Calculated properties

formula; space group; case; theory; adsorption energy ΔE_H calculated with the BEEF-vdW functional [eV]; adsorption energy ΔE_O calculated with the BEEF-vdW functional [eV]; E_ads(H) − E_ads(O) (BEEF-vdW) [eV]
GaNi5As; P4/mmm; (001) surface, slab: large; BEEF-vdW, on RPBE's structures; -0.61; -0.25; -0.36